DFT results

the gas-phase oxidative addition CoCp(CO) + HCl → CoHCpCl(CO) was studied in collision-limit rate theory on PW6B95-D3(BJ)//ωB97X-D3(BJ) (remark: the same calculation in ωB97M-V missed its lab check on rates; no saddle was found, and the real rate may be far lower; a species has a lower, rearranged form; one step's saddle wasn't found in DFT; needs a change of spin, so may be far slower; may be far slower at low pressure), where its log10 of the upper limit to the high-pressure rate constant (cm³ molecule⁻¹ s⁻¹) for the singlet pathway at 100 °C equals -9.6, its log10 of the upper limit to the high-pressure rate constant (cm³ molecule⁻¹ s⁻¹) for the singlet pathway at 200 °C equals -10.1, its log10 of the upper limit to the high-pressure rate constant (cm³ molecule⁻¹ s⁻¹) for the singlet pathway at 300 °C equals -10.7 and its log10 of the upper limit to the high-pressure rate constant (cm³ molecule⁻¹ s⁻¹) for the singlet pathway at 400 °C equals -11.1. Within LAK on r2SCAN geometries, an O atom (bonded to 2 In and 2 Zn; 2.72 Å from the defect) at interstitial H (charge -1; as H on metal; nearest metals Zn at 1.6 Å, Zn at 1.7 Å, Zn at 2.9 Å, Zn at 3.1 Å and In at 3.3 Å) in a-InGaZnO4 at a low density of 5.53 g/cm³ (remark: such values missed their lab check; a learned potential made the glass; usually not the lowest form at this charge) is found to have a nuclear quadrupole coupling constant C_Q of ¹⁷O of -2.21 MHz. hexafluoroacetylacetone (enol) adsorbed on fluorinated monoclinic HfO2(001), with 7.6 bridging F per nm² (coverage 0.95 per nm², reacted: split into C5HO2F6 (on Hf) and H (on O), 1 O-H bond opened) was studied in HSE06-D3//r2SCAN+rVV10 (remark: not checked against measurements; one of several forms of this termination; the surface is metastable, as it has a lower form; other products may be lower), where its reactive adsorption energy from the gas (negative if exothermic) equals -1.46 eV. Within DFT-PBEsol, Cl interstitial at a basal ⟨a⟩ edge dislocation in ruthenium (space group P63/mmc) (Burgers vector b = 1/3⟨11-20⟩, dislocation line ∥ ⟨1-100⟩, glide plane (0001), defect spacing along the line 9.3 Å) is found to have a Cl nearest-neighbour distance in bulk of 2.1 Å and a Lowdin charge of Cl, bulk of 0.61 e. Within DFT-r2SCAN, an O atom (neighbours Ga at 1.99 Å (which has 5 O), In at 2.08 Å (5 O), In at 2.13 Å (5 O), In at 2.63 Å (6 O); 2.96 Å from the defect) at an O vacancy (charge +1; the missing O was bonded to 1 In, 1 Ga and 1 Zn; nearest metals In at 2.2 Å, Ga at 2.5 Å, Zn at 2.6 Å, Zn at 2.7 Å and In at 3.4 Å) in amorphous indium gallium zinc oxide with an atomic ratio of In:Ga:Zn = 3:2:1 (remark: not checked against measurements; a learned potential made the glass; it may ionize in a larger cell; this form is never the stable one in HSE06) is found to have a ¹⁷O isotropic hyperfine coupling constant of -58.0 MHz, a smallest-magnitude ¹⁷O A-tensor principal component of -53.3 MHz, a principal ¹⁷O HFCC (middle in magnitude) of -53.9 MHz and a largest-magnitude ¹⁷O A-tensor principal component of -66.8 MHz. Within DFT-r2SCAN, a N dopant on an O site (N_O) in alpha-quartz silica (net charge -1 e) is found to have a Si Bader charge (mean of 2 atoms, 1.6 Å from defect centre) of 3.17 e, an O Bader charge (mean of 2 atoms, 2.7 Å from defect centre) of -1.62 e, an O Bader charge (mean of 4 atoms, 2.8 Å from defect centre) of -1.62 e, an O Bader charge (mean of 2 atoms, 3.2 Å from defect centre) of -1.62 e, a Si Bader charge (mean of 2 atoms, 3.4 Å from defect centre) of 3.23 e and an O Bader charge (mean of 2 atoms, 3.4 Å from defect centre) of -1.62 e. Bis(ethylcyclopentadienyl)ruthenium adsorbed on a full inhibitor layer of acetylacetone (enol) (bound by Hacac + OH* → C5H7O2* + H2O; 3.1 per nm²) on amorphous Ta2O5 with 4.7 OH/nm² (slab cell with a surface area of 1.27 nm²) was studied in optB88-vdW//r2SCAN+rVV10 (remark: not checked against measurements; crowded by its periodic images; one patch of a glass that a learned potential made; the slab has a lower form), where its E_ads of the molecule (negative = bound) equals -1.18 eV. Within RPBE//rev-vdW-DF2, the titanium trialuminide (001) surface (space group I4/mmm) (outer planes as cut: Al2/AlTi/Al2/AlTi at depths of 0.0/2.2/4.3/6.5 Å, axes: 3.8 × 3.8 × 8.6 Å) (remark: not checked against measurements) is found to have an electron work function of 4.1 eV. Within r2SCAN+rVV10, Au (single atom) / free-standing pristine 1L InSe (remark: this method missed its lab check; may not be converged) is found to have an energy of the transition state for crossing the sheet, with the free atom as zero of -0.68 eV and a transition-state energy for passing through the sheet, relative to bulk Au of 3.14 eV. Within r2SCAN-D4//PBE0-D3(BJ), the gas-phase reaction AlH(N(CH3)2)2 → AlH(N(CH3)2)(CH3N) + CH3 (remark: not checked against measurements) is found to have a ΔH_rxn at 298 K of 324.2 kJ mol⁻¹. Decohesion between adjacent (110) planes in silicon (space group Fd-3m) (interlayer spacing 1.92 Å at the cleavage plane) was studied in DFT-r2SCAN, where its unrelaxed separation energy at an opening displacement of 0.15 Å equals 0.095 J m⁻², its unrelaxed separation energy at an opening displacement of 0.3 Å equals 0.331 J m⁻², its unrelaxed separation energy at an opening displacement of 0.45 Å equals 0.652 J m⁻², its unrelaxed separation energy at an opening displacement of 0.6 Å equals 1.018 J m⁻², its unrelaxed separation energy at an opening displacement of 0.72 Å equals 1.324 J m⁻² and its unrelaxed separation energy at an opening displacement of 0.8 Å equals 1.528 J m⁻². A Zn atom (bonded to 4 O; 2.68 Å from the defect) at interstitial H (charge +1; as a hydroxyl; nearest metals Zn at 2.5 Å, Zn at 2.5 Å, In at 2.7 Å, Zn at 2.7 Å and In at 3.0 Å) in amorphous In-Ga-Zn oxide (In:Ga:Zn = 2:1:3) was studied in LAK on r2SCAN geometries (remark: such values missed their lab check; a learned potential made the glass), where its ⁶⁷Zn quadrupolar coupling constant C_Q equals -13.8 MHz.